First-principles data

Compound; Space group; System; Method; Remark; Result
the reaction Al(N(CH3)2)F2* → Al(N(CH3)2)F* + F* on Al-terminated D023-ZrAl3(110); -; -; harmonic transition-state theory on r²SCAN+rVV10//rev-vdW-DF2; the same calculation in rev-vdW-DF2 missed its lab check on barriers; "log10 of the forward rate constant in s⁻¹ (200 °C) 7.2; log10 of the forward rate constant in s⁻¹ (300 °C) 8.2; log10 of the forward rate constant in s⁻¹ (400 °C) 9.0; log10 of the backward rate constant in s⁻¹ (300 °C, per site at unit coverages) 10.5; log10 of the reaction probability per collision from the gas (300 °C) 0.0"
Ti; P6₃/mmc; migration of the zinc interstitial; r²SCAN; -; "magnetic moment of Zn (in the lowest state) 0 μB; relaxation volume (in the lowest state) 15.1 Å³; shortest Zn-Ti distance (in the lowest state) 2.35 Å"
AlAs (F-43m) with Se on 3.12% of the As sites (6.8×10²⁰ cm⁻³); -; periodic array of neutral dopants, at the undoped r2SCAN lattice, no spin-orbit coupling; r²SCAN; not checked against measurements; "shift on doping of the lowest level into which the conduction band edge splits -0.123 eV; spectral weight of the lowest level into which the conduction band edge splits 32 %; shift on doping of the second-lowest level into which the conduction band edge splits -0.006 eV; spectral weight of the second-lowest level into which the conduction band edge splits 67 %"
(2×1) reconstruction of clean Si(001); -; band of the antisymmetric deformation of GeH3 bonded to Si (2 modes per cell) at the reacting site after the step GeH4(g) → GeH3* + H* (at the two atoms of one dimer (bare Si and bare Sn)), cell area 2.4 nm²; rev-vdW-DF2; "not checked against measurements; the product may have lower forms"; infrared intensity (per cell, field normal to the surface) 2.4 km/mol